CaAgScTe3 (Cmcm, #63) by r²SCAN+rVV10 shifted to the HSE06 gap -> zero-frequency electronic refractive index 3.14, electronic contribution to the dielectric constant 9.88, refractive index at 589 nm 3.92, static electronic birefringence 0.074, birefringence at a wavelength of 589 nm 0.443, lowest photon energy with direct absorption coefficient α_dir ≥ 1 μm⁻¹ 1.28 eV
Rb2Ag2VTe4 (C222, #21) by r²SCAN+rVV10 -> magnetization M 0.1 μB per atom
CoWO3F2 (Cmcm, #63) by r²SCAN+U -> CBM effective mass 2.10 m_e
AlSnF5 (Immm, #71) by r²SCAN shifted to the HSE06 gap -> zero-frequency electronic refractive index 1.60, electronic contribution to the dielectric constant 2.55, refractive index at 589 nm 1.63, static electronic birefringence 0.050, birefringence at a wavelength of 589 nm 0.063, Abbe coefficient 29